Computed values

| Crystal | Symmetry | Functional | Result |
|---|---|---|---|
| orthorhombic MgIn3Ga2O8 | Imm2 | r2SCAN | mean distance from In to its 4 nearest neighbours 2.166 Å |
| InGa3P2As2 | Cm | HSE06 | mean distance from In to its 4 nearest neighbours 2.549 Å; mean distance from Ga to its 4 nearest neighbours 2.429 Å |
| triclinic Ga2Al3InN6 | P1 | r2SCAN | mean distance from In to its 4 nearest neighbours 2.123 Å |
| monoclinic Al3In9P2Sb10 | Cm | r2SCAN | mean distance from In to its 4 nearest neighbours 2.788 Å; mean distance from Al to its 4 nearest neighbours 2.640 Å |
| monoclinic In4Al2AsSb5 | C2 | HSE06 | mean distance from In to its 4 nearest neighbours 2.800 Å |
| monoclinic InGaAl2B2Sb6 | C2 | r2SCAN | mean distance from In to its 4 nearest neighbours 2.748 Å; mean distance from Ga to its 4 nearest neighbours 2.622 Å |
| monoclinic In2O3 | C2/m | r2SCAN | mean distance from In to its 4 nearest neighbours 2.128 Å |
| monoclinic ordered Al0.75In0.25Se | Cm | r2SCAN+D3(BJ) | mean distance from In to its 4 nearest neighbours 2.633 Å; mean distance from Al to its 4 nearest neighbours 2.489 Å |
| monoclinic ordered Al0.5In0.5Se | Cm | r2SCAN+D3(BJ) | mean distance from In to its 4 nearest neighbours 2.676 Å; mean distance from Al to its 4 nearest neighbours 2.482 Å |
| orthorhombic B6AlInSb6As2 | Fmm2 | r2SCAN | mean distance from In to its 4 nearest neighbours 2.632 Å |
| triclinic InGa5PAs5 | P1 | r2SCAN | mean distance from In to its 4 nearest neighbours 2.597 Å |
| monoclinic ScIn2Ga4AlAs8 | Pm | HSE06 | mean distance from In to its 4 nearest neighbours 2.599 Å; mean distance from Sc to its 4 nearest neighbours 2.609 Å |